DFT results

Within DD-PBE0 on HSE06 geometries, a Co substitutional in diamond cubic silicon (charge -2, spin 3/2, about Td symmetry, nucleus: Si with 4 Si at 2.35 to 2.36 Å, 3.84 Å from the atom with the most spin, mean of 12 alike) (remark: sensitive to the k-mesh) is found to have an integrated spin magnetization in the atom's Voronoi volume of 0.025 electrons.